Computed values

Calculations on VGeSb (space group P4/nmm) with PET-OMat-S (machine-learned potential) yield a bulk modulus of 128 GPa.